Calculated properties

DFT-LDA gives the (11-20) surface of CdZn4S2Se3 (space group R3m) (7.9 Å film) (remark: doubtful: it includes the strain energy of another functional's geometry) a surface energy per unit area of 0.50 J/m2. MACE-MPA-0 (machine-learned potential) gives the (100) facet of Pu2Rh2In (space group P4/mbm, tetragonal) (film thickness 7.4 Å) a surface energy per unit area of 1.16 J/m2.